Simulation summary

According to HSE06 hybrid DFT, the (112̄0) face of rhombohedral BaBiO₃ (R3̄, no. 148) (t_film = 6.2 Å) has a CBM depth below vacuum of 3.84 eV. According to HISS+SOC, a slab model of the (010) surface of Br₃CaIn (~14 Å thick, outermost In replaced by Ag) has a CBM depth below vacuum of 2.89 eV. At the HSE06 hybrid DFT level, the (112̄0) face of BiCsLiTl (R3m, no. 160) (t_film = 4.9 Å) shows a CBM depth below vacuum of 2.16 eV. At the HSE06 hybrid DFT level, the (001) face of O₄TiW (P2₁, no. 4) (t_film = 10.1 Å) shows a CBM depth below vacuum of 5.46 eV. At the DFT-LDA level, a 2D slab of CdHgTe₂ (P2₁/c, no. 14) (1 layer thick) shows a CBM depth below vacuum of 4.05 eV. According to HLE17, a sheet of MgAl2Se4 (R-3m) (2 layers) has a CBM depth below vacuum of 4.49 eV. According to HISS+SOC, the (100) face of La₃NOS₂ (C2/m, no. 12) (t_film = 7.8 Å) has a CBM depth below vacuum of 2.41 eV. At the r2SCAN meta-GGA level, the (112̄0) face of Ba₂SnTe₃ (P3̄m1, no. 164) (t_film = 11.9 Å) shows a CBM depth below vacuum of 2.62 eV. At the r2SCAN meta-GGA level, the (112̄0) face of INaNiO₆ (P312, no. 149) (t_film = 9.9 Å) shows a CBM depth below vacuum of 6.33 eV. According to rSCAN, the (110) surface of Mg2SSe (I-42d) (10.2 Å film) has a CBM depth below vacuum of 3.03 eV. According to r2SCAN meta-GGA, the (10-11) surface of CaMg2P2O8 (P-3) (11.5 Å film) has a CBM depth below vacuum of 1.83 eV. At the r2SCAN meta-GGA level, a 2D slab of OPb (P6₃mc, no. 186) (thickness of 2 layers) (remark: doubtful) shows a CBM depth below vacuum of 2.27 eV. According to HSE06 hybrid DFT, the (100) surface of RbAuSeS2 (C2/c) (12.1 Å film) has a CBM depth below vacuum of 2.92 eV. According to HISS, the (10-11) surface of Tl2CrF6 (P-3m1) (10.4 Å film) has a CBM depth below vacuum of 6.16 eV. At the r2SCAN meta-GGA level, the (112̄0) face of As₂CaCu₂Sr (P3̄m1, no. 164) (t_film = 4.2 Å) shows a CBM depth below vacuum of 2.68 eV. According to TASK, the (11-20) surface of RbCdIrCl6 (P312) (9.8 Å film) has a CBM depth below vacuum of 4.85 eV. At the N12 level, a 2D slab of In₄SSe₃ (Pm, no. 6) (thickness of 2 layers) (remark: doubtful) shows a CBM depth below vacuum of 4.47 eV. At the DFT (PBEsol) level, the (100) surface of Tl2HgBr4 (C2/m) (11.8 Å film) shows a CBM depth below vacuum of 3.98 eV. At the DFT-LDA level, the (010) surface of Cs2PdSb2 (Cmcm) (22.6 Å film) shows a CBM depth below vacuum of 1.86 eV. At the HSE06 hybrid DFT level, the (010) face of Na₂Se₃Zr (C2/m, no. 12) (t_film = 17.9 Å) shows a CBM depth below vacuum of 4.38 eV. According to r2SCAN+rVV10, a 2D slab of SSe₃Sn₂ (R3̄m, no. 166) (thickness of 2 layers) has a CBM depth below vacuum of 5.50 eV. According to optB88-vdW, a 2D slab of PtSSe (Cm, no. 8) (1 layer thick) (remark: doubtful) has a CBM depth below vacuum of 4.91 eV. At the HSE06 hybrid DFT level, the (100) face of BiCoO₃ (Pnma, no. 62) (t_film = 10.9 Å) shows a CBM depth below vacuum of 3.97 eV. At the r2SCAN+rVV10 level, a 2D slab of Br₆Mg₂Ni (C2/m, no. 12) (thickness of 2 layers) shows a CBM depth below vacuum of 4.95 eV.